We ran r2SCAN+rVV10 on perovskite SrZrO3 with 4 Ca for Sr in 8 formula units (one quasi-random cell, stress-free) (remark: not checked against measurements; the perovskite cell's tilts and polarity may come from its cation order) and found that its formation energy relative to 0.5 perovskite SrZrO3 + 0.5 perovskite CaZrO3 is 55.7 meV per formula unit.